Calculated properties

Q: What does PBEsol give for As1 Ru2 Si1 Y1 in I4mm?
A: The lowest ω_opt(Γ) (< 0 if imaginary) is 131.8 cm^-1, the ρ_ph(300 K) in the ab plane is 18.96 μΩ cm, the e-ph resistivity at 300 K (I ∥ c) is 8.233 μΩ cm, the EPC constant λ is 0.241 and the electron mean free path at 300 K is 11.22 nm.

Task: estimate the r2SCAN+rVV10 result for Ga1 S1 Sb3 Te5 in R3m (at 4 GPa).
Answer: lowest ω_opt(Γ) (< 0 if imaginary) 25.57 cm^-1